Calculated properties

The F_{O}-Y_{Zr} complex in HfO4Zr in Pc, no. 7 (polar orthorhombic phase, Hf and Zr in alternate (001) planes, charge -2, on the O site with 2 Zr at 2.04 to 2.16 Å and 1 Hf at 2.13 Å, atom: F with 1 Hf at 2.10 Å, 1 Y at 2.19 Å, 1 Zr at 2.32 Å and 5 O at 2.46 to 2.69 Å, part of the defect) was studied in r2SCAN, where its ground-state Bader charge of F equals -0.83 e.

The Nb_{Hf}-Zr_{Hf} complex in m-HfO2 (charge 0, spin 1/2, about C1 symmetry, nucleus: Zr with 7 O at 2.04 to 2.27 Å, part of the defect, 3.92 Å from the atom with the most spin) was studied in HSE06 (remark: hardly checked against measurements for such a metal; the isotropic part lacks core polarization), where its b(⁹¹Zr) (axial hf coupling, A∥ = a + 2b) equals -0.53 MHz.

The etch step (*O)2SiF2 + HF(g) + NH3(g) → (*O)SiF3 + *OH + NH3(g) (HF breaking the Si-O back bond, with NH3 as the proton's relay; once the site has reacted with 1 HF) on amorphous SiO2 with an OH coverage of 4.1 nm⁻² (Si site with initial d(Si–F) = 1.57, 1.57 Å and d(Si–O) = 1.61, 1.61 Å, 1.45 nm² supercell) was studied in HSE06-D3(BJ)//r²SCAN+rVV10 (remark: not checked against measurements; a better way to the gas may need less; one patch of a glass that a learned potential made; one site of one small amorphous model; the surface is metastable, as it has a lower form), where its energy of the desorbed gaseous product relative to its adsorbed state equals 0.73 eV.

Within LAK on r²SCAN geometries, Si (Fd-3m) with Mn on 3.12% of the Si sites (1.5×10²¹ cm⁻³) (periodic array of neutral dopants, at the undoped r2SCAN lattice, no spin-orbit coupling) (remark: not checked against measurements; its carriers are neither clearly free nor bound) is found to have a spin magnetic moment per dopant atom of 3 μB, a Mn magnetic moment of 3.57 μB and a local magnetic moment on the neighbors of Mn of -0.37 μB.

An O atom (bonded to 1 In and 3 Zn at 1.96 to 2.13 Å) in amorphous ternary oxide containing indium and zinc in a mole ratio of 1 to 3 (melt-quench model no. 7, without defects) was studied in r2SCAN (remark: such values missed their lab check; a learned potential made the glass), where its ¹⁷O quadrupole coupling constant (C_Q) equals 3.34 MHz and its quadrupole asymmetry parameter η equals 0.86.

the reaction H2O* → OH* + H* on Mo(321) precovered with 1.2 C6H6 per nm² (1.67 nm² cell) was studied in harmonic transition-state theory on optB88-vdW//rev-vdW-DF2 (remark: the same calculation in rev-vdW-DF2 missed its lab check on clean surfaces' barriers; any barrier to entering the layer is left out), where its log10 of the reactive uptake coefficient at 300 °C, excluding site blocking by the layer equals 0.0.

the gas-phase dissociative ionization e⁻ + InMe2(SiMe3) → InMe(SiMe3) + CH3⁺ + 2 e⁻ was studied in CCSD(T)//ωB97X-D3(BJ) (remark: not checked against measurements), where its thermodynamic threshold (T = 0 K) equals 12.48 eV.

a bilayer of GaSe-type GaInS2 (S-Ga-In-S from the bottom) on HfSe2 in AbC BaaB stacking (stacking sequence read from the bottom up, capital letters denote anions, lattice-matched by strain) was studied in HSE06 on r²SCAN+rVV10 geometries (remark: not checked against measurements), where its calculated energy gap equals 1.20 eV.

Within ωB97M-V/SMD//B3LYP-D4, the third transition state in the aqueous cleavage of the Si-Si bond of SiH(OH)-SiH2 in the ring SiH(OH)(SiH2)5 (a cluster model of amorphous silicon) by HF (3 further explicit waters, etchant at 1 mol/L, associative path; at this point: 2 H transfers) is found to have an IAO-derived charge of the silicon center of 1.28 e and a charge of the departing Si atom in the intrinsic atomic orbital basis of -0.14 e.

Al(CH3)2Br/D0_23-ZrAl3(110) (Al-terminated) was studied in RPBE//rev-vdW-DF2 (remark: the same calculation in rev-vdW-DF2 missed its lab check on binding energies; some starts fell apart, so it may be short-lived), where its adsorption free energy in the harmonic approximation at 200 °C and 10 Pa equals 0.74 eV, its adsorption free energy in the harmonic approximation at 300 °C and 10 Pa equals 1.01 eV and its adsorption free energy in the harmonic approximation at 400 °C and 10 Pa equals 1.29 eV.

The etch step (*Ge)GeHCl2 + HCl(g) → *GeH + GeHCl3(g) (HCl breaking the last Ge-Ge back bond) on (111) surface of germanium with every outermost atom terminated by a single hydrogen atom (simulation box with 1.25 nm² in-plane area) was studied in transition-state theory on RPBE//r²SCAN+rVV10 (remark: r2SCAN+rVV10 missed its lab check on barriers; a lower path may exist), where its log10(r/s⁻¹) for barrier crossing per vacant site from the gas at 1 Torr and 25 °C equals -30.4, its log10(r/s⁻¹) for barrier crossing per vacant site from the gas at 1 Torr and 250 °C equals -16.1 and its log10(r/s⁻¹) for barrier crossing per vacant site from the gas at 1 Torr and 600 °C equals -8.4.

The Au_{Ti} defect in antiferrodistortive O3SrTi (μ_tot(q = -2) = 1 μB, μ_tot(q = -3) = 0 μB) was studied in HSE06 (remark: one charge is never the lowest (negative U); depends on the cell's size; may include a distortion of the host itself; such values missed their lab check), where its E_rel (q = -2, from the q = -3 geometry) equals 1.53 eV and its E_rel (q = -3, from the q = -2 geometry) equals 1.78 eV.

A C atom (bonded to H and 2 C, and to 3 Ru of the surface) of intact adsorbed HfCp2Me2 on adsorbate-free Ru(0001) (coverage 0.99 × 10¹⁴ cm⁻²) was studied in PBEsol ΔSCF on r²SCAN+rVV10 geometries (remark: not checked against measurements; partly dissociated, with a bond stretched by over 18%), where its core-level C 1s binding-energy shift (relative to C bonded to H, 2 C and Hf in gaseous HfCp2Me2, after adding the adsorbate-free surface's work function) equals -0.05 eV.

Within ωB97X-D3(BJ), the transition state of the gas-phase abstraction Ru(C2H5)Cp(CO)2 + O → Ru(C2H4)Cp(CO)2 + OH (triplet path) is found to have a breaking carbon–hydrogen bond distance of 1.23 angstrom, a Mayer bond order of the scissile carbon–hydrogen bond of 0.67, a length of the forming O–H bond of 1.32 angstrom and a Mayer bond order (MBO) of the O–H bond being formed of 0.38.

Within ωB97M-V/C-PCM//B3LYP-D4, the reaction of H3PO4 with Ge(OH)–OGeOH (model compound for GeO) that cleaves the Ge–O linkage in aqueous solution (associative attack at 1 molar etchant, with 3 more water molecules included explicitly) (remark: this method missed its lab check; no saddle was found, so a constrained structure stands in for it) is found to have a relative Gibbs energy of TS1 (Ge-O formation, 25 °C, separated reactants taken as zero) of 10.0 kJ/mol and a Gibbs energy of the third transition state relative to the separated reactants (Ge-O forms and Ge-O breaks, 25 °C) of -4.4 kJ/mol.

Within r²SCAN ΔSCF on r²SCAN+rVV10 geometries, a surface Ga atom (bonded to 3 O, and to Cl of the adsorbate; 0.3 Å below the adsorbate-free surface's top heavy atom) beside reacted MoO2Cl2 (split into ClMoO2 (on Ga and O) and Cl (on Ga)) on clean β-Ga2O3(010) surface (coverage 0.73 × 10¹⁴ cm⁻²) (remark: its lab check passed, but had no case like this; the surface is metastable, as it has a lower form; other products may be lower) is found to have a Ga 2p3/2 core-level shift with respect to the substrate line of 0.16 eV, a Ga 2p3/2 core-level shift excluding final-state screening, relative to the same line of the substrate of 0.25 eV and a final-state contribution to the Ga 2p3/2 core-level shift relative to the substrate peak of -0.09 eV.

the gas-phase oxidative addition Pt(CH3)2 + HF → PtH(CH3)2F was studied in transition-state theory with Eckart tunneling on r²SCAN-D4//ωB97X-D3(BJ) (remark: the same calculation in ωB97M-V missed its lab check on rates; may be far slower at low pressure), where its log10 rate constant (cm3 molecule-1 s-1, 100 °C, high-P limit) equals -15.8, its log10 rate constant (cm3 molecule-1 s-1, 200 °C, high-P limit) equals -15.1, its log10 rate constant (cm3 molecule-1 s-1, 300 °C, high-P limit) equals -14.6 and its log10 rate constant (cm3 molecule-1 s-1, 400 °C, high-P limit) equals -14.3.

Within HSE06-D3//r²SCAN+rVV10, SiH3(NiPr2) adsorbed on hydroxylated wurtzite ZnO(0001) with 5.6 bridging OH per nm² (coverage 0.92 per nm², reacted: split into SiC6H16N (on O) and H (on Zn), 1 Si-H bond opened) (remark: not checked against measurements; the slab has an unscreened polarization field; other products may be lower) is found to have a reactive adsorption energy from the gas (negative if exothermic) of -2.27 eV.

The Ir_{Be} defect in wurtzite BeO in P6_3mc, no. 186 was studied in DD-RSH-CAM, where its nearest-neighbour distance d_NN of Ir (neighbour: O), charge +3 equals 1.80 angstrom, its magnitude of the Ir displacement from its lattice site for defect charge +3 equals 0.28 angstrom, its nearest-neighbour distance d_NN of Ir (neighbour: O), charge +2 equals 1.87 angstrom, its magnitude of the Ir displacement from its lattice site for defect charge +2 equals 0.28 angstrom, its nearest-neighbour distance d_NN of Ir (neighbour: O), charge +1 equals 1.96 angstrom and its magnitude of the Ir displacement from its lattice site for defect charge +1 equals 0.23 angstrom.

Within PBE0-D3(BJ) on r²SCAN+rVV10 geometries, the reaction Si-H + NH3 → Si-NH2 + H2 of one molecule with one Si-H bond in amorphous Si52N56H16 (a model of Si-rich SiN:H at 13 at.% H concentration) (1.49 Å bond taken as typical, attacked Si (1 H, 2 N, 1 Si), leaving H (1 Si)) (remark: the glass is a bond-switching model) is found to have a calculated E_g (Γ point, unreacted cell without the molecule) of 4.08 eV, a calculated cell bandgap at the Γ point with the molecule adjacent, prior to reaction of 4.02 eV and a calculated band gap E_g of the simulation cell (Γ point, product) of 4.07 eV.

An O atom (bonded to 3 In and 1 Zn at 2.11 to 2.23 Å) in amorphous In-Zn oxide (In:Zn = 5:1) (defect-free, quenched sample 6) was studied in r2SCAN (remark: such values missed their lab check; a learned potential made the glass), where its ¹⁷O quadrupole coupling constant (C_Q) equals 3.03 MHz and its quadrupole asymmetry parameter η equals 0.53.

Within r²SCAN+rVV10, a bilayer of H-MoSeTe (Se-Mo-Te from the bottom) on H-MoSeTe (Te-Mo-Se from the bottom) in AbA BcB stacking (sites lettered from the bottom, anions in capitals) (remark: not checked against measurements) is found to have a vacuum-aligned VBM at Γ (upper-side vacuum) of -4.383 eV, a projected weight of the highest-energy valence band state on layer 1 from the bottom of 47 %, a projected weight of the highest-energy valence band state on layer 2 from the bottom of 53 %, a CBM at K vs. vacuum (top surface) of -3.639 eV, a fraction of the CBM probability density in layer 1 from the bottom of 100 % and a fraction of the CBM probability density in layer 2 from the bottom of 0.00 %.

Within PBEsol, the band of the C-H stretch of CH3 bonded to N (the higher in wavenumber of 2 such; 2 modes per cell) at the reacting site after the step SiMe2(NMe2)2 → SiMe2(NMe2)* + NMe2* on Al2O3(0001) (α phase, bare surface) (computational cell 1.4 nm² in area) (remark: not checked against measurements; other bonds also changed, which the equation doesn't show; the product may have lower forms) is found to have a per-cell infrared absorption intensity for light polarized normal to the surface of 6.0 km/mol.

an extra Ga atom in amorphous La2O3 (charge +3, mean over cells) was studied in r2SCAN (remark: a learned potential made the glass), where its Bader charge of Ga at the start of migration equals 1.85 e, its net spin moment at the initial site of the migration path equals 0.0 μB, its distance between Ga and the closest neighboring atom in the initial configuration for migration equals 1.83 angstrom and its initial-state strain energy of the glass matrix for migration equals 4.83 eV.